## (111)-oriented copper with 13.7 × 10¹⁴ hydrogen atoms/cm² added to its bare surface, recoil ejection of H from the surface, T = 0 K, cell area A = 0.66 nm², outward recoil ⊥ surface, outermost H bound to 3 substrate Cu atoms
RPBE on r2SCAN geometries results
remark: the same calculation in r2SCAN missed its lab check on differences between elements' cohesive energies
energy to remove a neutral H atom to infinity without relaxation: 2.34 eV

## rearranged form of bare monoclinic HfO2(001), then modified (added HCl: 0.9 per nm²), recoil ejection of Cl from the surface, Cl atom 0.86 Å below the topmost atom, with 2 Cl-Hf bonds to the surface, recoil along the outward surface normal, 1.06 nm² cell, 0 K
PBEsol on r2SCAN geometries results
remark: not checked against measurements
energy to remove a neutral Cl atom to infinity without relaxation: 5.97 eV